Computed values

compound & symmetry & case & method & ΔE_ads(CO) at the HSE06 level [eV] \\
\hline
(110) Ge6 Sb1 Sc2 Te12 Y1 surface & C2/m & slab: large & the study of adsorption in HSE06 (starting from r²SCAN+rVV10's structures) & -0.58 \\